DFT-r2SCAN gives PtAl2Th [Cmcm] (remark: doubtful: the cell and its end members may not have kept one structure) a ΔH_mix relative to ThPt3 (P63/mmc) and ThAl3 (P63/mmc) of -217.6 meV atom⁻¹.